Computed values

DD-PBE0 on HSE06 geometries run on Al1 N1, magnesium–hafnium defect pair (Mg_Al–Hf_Al), charge +1, spin 1/2, about Cs symmetry, nucleus: N with 3 Al at 1.91 Å and 1 Mg at 2.18 Å, with the most spin finished: ¹⁴N isotropic hyperfine coupling constant = 16.4 MHz, axial part b of the ¹⁴N hyperfine interaction (A∥ = a_iso + 2b) = 30.9 MHz, ¹⁴N NQCC = 5.14 MHz, atomic spin population (Voronoi partitioning) = 0.648 electrons